DFT results

bare W(110) slab, reaction Mo(MeCp)(CO)2(NO) → O* + C8H7MoNO2* (Mo(MeCp)(CO)2(NO) = dicarbonyl(methylcyclopentadienyl)(nitrosyl)molybdenum) at a full inhibitor layer of aniline (bound by aniline → C6H6N* + ½ H2; 2.7 per nm²), 1.48 nm² cell, gas at 10 Pa by transition-state theory on optB88-vdW//r2SCAN+rVV10 (remark: not checked against measurements; a product has no bond to the surface, and might desorb; from a constrained structure, not a true saddle; the top is only an upper limit; the top may be a constrained point on the way into the layer; with estimated vibrations) → base-10 logarithm of the per-site net rate in s⁻¹ at 150 °C, assuming no competing reactions 4.2
bare Mo(110) slab, tris(tert-butoxy)(hydroxy)silane adsorbed on a full inhibitor layer of (dimethylamino)trimethylsilane (bound by SiMe3(NMe2) → SiC5H14N* + ½ H2; 2.0 per nm²), less one molecule per cell,, 1.54 nm² cell by r2SCAN+rVV10 → shortest O–Mo distance between the molecule and the surface (O in the molecule, Mo in the surface) 2.39 Å, height of the precursor's Si relative to the undisturbed layer's topmost non-H atom -0.8 Å, adsorbate net charge from Bader analysis -0.14 e
a-SiO₂/O-Co(CO)₂* with 4.1 OH nm⁻², formed via O-H* + CoCp(CO)2 → O-Co(CO)₂* + CpH, reaction Co(CO)2* + H2 → Co(CO)(H2)* + CO, 1.45 nm² cell, gas at 10 Pa by transition-state theory on optB88-vdW//r2SCAN+rVV10 (remark: not checked against measurements; a lower path may exist; no saddle was found; one patch of a glass that a learned potential made; the precursor's own reaction is doubtful; the slab has a lower form) → base-10 logarithm of the per-site net rate in s⁻¹ at 150 °C, assuming no competing reactions -11.6, base-10 logarithm of the per-site net rate in s⁻¹ at 250 °C, assuming no competing reactions -8.3, base-10 logarithm of the per-site net rate in s⁻¹ at 350 °C, assuming no competing reactions -6.2, base-10 logarithm of the per-site net rate in s⁻¹ at 450 °C, assuming no competing reactions -4.6
clean (100) surface of TiN, reaction [C6H6N]* + TiBr4 → Br* + [C6H6N]TiBr3 at a full inhibitor layer of aniline (bound by aniline → C6H6N* + ½ H2; 4.5 per nm²), 1.78 nm² cell, gas at 10 Pa by transition-state theory on optB88-vdW//r2SCAN+rVV10 (remark: not checked against measurements; with estimated vibrations) → E_a(from adsorbed state, 400 °C) in the Arrhenius rate law 2.17 eV, decadic logarithm of the rate coefficient in s⁻¹ for reaction out of the adsorbed state at 400 °C -4.2, log10 of the reaction probability per impingement at T = 400 °C -17.8
bare Ru(10-10), reaction MoCl5 → MoCl4* + Cl*, 0.92 nm² cell by RPBE//r2SCAN+rVV10 (remark: r2SCAN+rVV10 missed its lab check on barriers; its electronic state is in doubt; r2SCAN+rVV10's magnetism here may be an artefact) → activation energy from the adsorbed state 0.16 eV, ΔE_TS (vs. separated reactants) -4.50 eV
bare Cu(111), reaction [C4H9S]* + HfCp(OMe)3 → OMe* + [C4H9S]Hf(C5H5)(OMe)2 (HfCp(OMe)3 = (cyclopentadienyl)trimethoxohafnium) at a full inhibitor layer of butanethiol (bound by BuSH → C4H9S* + ½ H2; 6.1 per nm²), 1.48 nm² cell, gas at 10 Pa by transition-state theory on r2SCAN+rVV10 (remark: not checked against measurements; a surface atom is drawn up, over an unknown barrier; an inhibitor lifts off the surface, over an unknown barrier; from a constrained structure, not a true saddle; the final products' energy is unknown; with estimated vibrations) → base-10 logarithm of the per-site net rate in s⁻¹ at 150 °C, assuming no competing reactions -47.4, base-10 logarithm of the per-site net rate in s⁻¹ at 250 °C, assuming no competing reactions -39.1, base-10 logarithm of the per-site net rate in s⁻¹ at 350 °C, assuming no competing reactions -33.5
HfO₂(1̄11) (monoclinic, chlorinated, terminal Cl 2.3/nm², bridging Cl 6.9/nm²), MoO2Cl2 adsorbed, 1.31 nm² cell, gas at 10 Pa by transition-state theory on optB88-vdW//r2SCAN+rVV10 (remark: not checked against measurements; includes the strain of a crowded layer) → log10(θ) at adsorption-desorption equilibrium for the intact molecule, 250 °C, reactions ignored -8.3
amorphous MoO3 with 4.1 OH per nm² (a model of molybdenum's native oxide), reaction Ru(EtCp)(dmpd) → RuC14H20* (in which its Ru-C bond parts; Ru(EtCp)(dmpd) = (2,4-dimethylpentadienyl)(ethylcyclopentadienyl)ruthenium), 1.46 nm² cell by HSE06-D3(BJ)//r2SCAN+rVV10 (remark: r2SCAN+rVV10 missed its lab check on barriers; a spin crossing wasn't calculated; an approximate top, which may be no true saddle; its electronic state is in doubt; one patch of a glass that a learned potential made; the path was followed in a higher electronic state) → ΔE_TS (vs. separated reactants) -0.77 eV